Simulation summary

| formula | space group | system | functional | remark | result |
|---|---|---|---|---|---|
| diamond cubic Si | Fd-3m | Nb at an interstitial site, global-minimum configuration found for each charge state | HSE06 | the spin is unsure | relaxation volume for q = +1, EF at the VBM 9.6 Å^3; Ω_rel for q = +1 with EF at the conduction-band minimum 6.8 Å^3; dΔE_f/dε for (001) in-plane biaxial strain (positive in tension), q = +1, εF = 0 at the VBM -74 meV/%; linear coefficient of E_f(ε) for uniaxial stress in the [110] direction, ε > 0 in tension, charge state +1, εF at the VBM -35 meV/% |
| corundum (Al2O3) | - | Ni at an interstitial site, global-minimum configuration found for each charge state | DD-r2SCAN | not checked against measurements | defect relaxation volume for q = 0 11.3 Å^3; dE_f/dε for biaxial strain in the (001) plane, tension positive, q = 0 -245 meV/%; strain derivative of the defect formation energy for uniaxial stress along [100] (tensile strain positive), charge state 0, minimum over defect orientations -97 meV/%; rate of change of the formation energy with uniaxial-stress tensile strain along [100], q = 0, highest value over orientations -78 meV/% |
| fcc Ir | Fm-3m | Ti-vacancy complex, in the most stable geometry along its diffusion pathway | PBEsol | a rival form or path lies close; this method missed its lab check | relaxation volume ΔV_rel -4.7 Å^3 |
| wurtzite AlN | - | pair made of a N vacancy defect and B incorporated on the Al sublattice, global-minimum configuration found for each charge state | DD-r2SCAN | not checked against measurements | relaxation volume for q = -1, EF at the VBM -2.8 Å^3; Ω_rel for q = -1 with EF at the conduction-band minimum -9.8 Å^3; dΔE_f/dε for (001) in-plane biaxial strain (positive in tension), q = -1, εF = 0 at the VBM -98 meV/%; strain derivative of the defect formation energy for uniaxial stress along [100] (tensile strain positive), charge state -1, EF at the VBM, minimum over defect orientations -59 meV/%; max. dE_f/dε over orientations (uniaxial stress ∥ [100], tensile ε > 0, q = -1, EF = E_VBM) -19 meV/% |
| nickel silicide NiSi2 | Fm-3m | Cu incorporated on the Si sublattice | r2SCAN | the real crystal may never be dilute in its defects | defect relaxation volume (192-site supercell) -5.3 Å^3; shortest defect–Ni distance 2.46 Å; Bader net charge of the copper atom forming the defect 0.08 e |
| titanium silicide TiSi2 | Fddd | Nb incorporated on the Ti sublattice, a < b < c | r2SCAN | - | defect relaxation volume (192-site supercell) 1.8 Å^3; shortest defect–Si distance 2.58 Å; Bader net charge of the niobium atom forming the defect 0.85 e |
| cubic GaAs | - | pair made of H at an interstitial site and B incorporated on the Ga sublattice, global-minimum configuration found for each charge state | HSE06 | - | relaxation volume for q = -1, EF at the VBM -13.1 Å^3; Ω_rel for q = -1 with EF at the conduction-band minimum -32.0 Å^3; dΔE_f/dε for (001) in-plane biaxial strain (positive in tension), q = -1, εF = 0 at the VBM 68 meV/%; strain derivative of the defect formation energy for uniaxial stress along [110] (tensile strain positive), charge state -1, EF at the VBM, minimum over defect orientations 0 meV/%; max. dE_f/dε over orientations (uniaxial stress ∥ [110], tensile ε > 0, q = -1, EF = E_VBM) 66 meV/% |
| hexagonal La2O3 | - | pair made of H at an interstitial site and an O vacancy defect, global-minimum configuration found for each charge state | HSE06 | the spin is unsure; not checked against measurements | relaxation volume for q = -2, EF at the VBM 6.4 Å^3; Ω_rel for q = -2 with EF at the conduction-band minimum 4.7 Å^3 |
| baddeleyite-type HfO2 | - | Hf interstitial, global-minimum configuration found for each charge state | r2SCAN | not checked against measurements | relaxation volume for q = +3, EF at the VBM 18.1 Å^3; Ω_rel for q = +3 with EF at the conduction-band minimum 20.7 Å^3 |
| B2 AlNi | Pm-3m | Sn incorporated on the Ni sublattice | RPBE | not checked against measurements | relaxation volume ΔV_rel 15.9 Å^3; dE_f/dε for biaxial strain in the (001) plane, tension positive -102 meV/%; formation energy change per unit tensile strain under [100] uniaxial stress -31 meV/% |
| Cu-Al compound Cu2Al3 | P-3m1 | Al vacancy defect, Wyckoff position 1a of Al | r2SCAN | - | defect relaxation volume (180-site supercell) -6.8 Å^3; minimum distance between the vacant lattice site and Cu 2.44 Å |
| MgO | Fm-3m | B on Mg's site next to a vacancy of Mg, in its lowest form at each charge | r2SCAN | not checked against measurements | relaxation volume for q = -1, EF at the VBM 1.4 Å^3; Ω_rel for q = -1 with EF at the conduction-band minimum -8.4 Å^3; minimum dE_f/dε over defect orientations for biaxial tensile strain in the (001) plane, q = -1, EF at the VBM -43 meV/%; (dE_f/dε_∥)_max over orientations, (001) biaxial strain, tension positive, q = -1, EF = E_VBM 25 meV/%; strain derivative of the defect formation energy for uniaxial stress along [110] (tensile strain positive), charge state -1, EF at the VBM, minimum over defect orientations -48 meV/%; max. dE_f/dε over orientations (uniaxial stress ∥ [110], tensile ε > 0, q = -1, EF = E_VBM) 47 meV/% |
| cubic diamond (C) | - | vacancy, global-minimum configuration found for each charge state | HSE06 | the spin is unsure | defect relaxation volume for q = 0 0.8 Å^3; lowest (most negative or least positive) strain derivative of the formation energy among defect orientations, (001) biaxial tension, q = 0 -116 meV/%; (dE_f/dε_∥)_max over orientations, (001) biaxial strain, tension positive, q = 0 -4 meV/%; strain derivative of the defect formation energy for uniaxial stress along [110] (tensile strain positive), charge state 0, minimum over defect orientations -57 meV/%; rate of change of the formation energy with uniaxial-stress tensile strain along [110], q = 0, highest value over orientations -2 meV/% |
| alpha-Ta | - | substitutional Ag | r2SCAN | the same calculation in PBEsol missed its lab check | relaxation volume ΔV_rel -1.2 Å^3; dE_f/dε for biaxial strain in the (110) plane, tension positive 14 meV/%; formation energy change per unit tensile strain under [100] uniaxial stress 4 meV/% |
| indium gallium zinc oxide InGaZnO4 | P2/m | Mn incorporated on the Ga sublattice, ordered cation arrangement, most stable geometry at each charge q | HSE06 | not checked against measurements | relaxation volume for q = -1, EF at the VBM 5.1 Å^3; Ω_rel for q = -1 with EF at the conduction-band minimum 1.4 Å^3 |
| osbornite (TiN) | - | Si incorporated on the Ti sublattice | PBEsol | not checked against measurements | relaxation volume ΔV_rel -2.4 Å^3; dE_f/dε for biaxial strain in the (001) plane, tension positive 72 meV/%; formation energy change per unit tensile strain under [100] uniaxial stress 30 meV/% |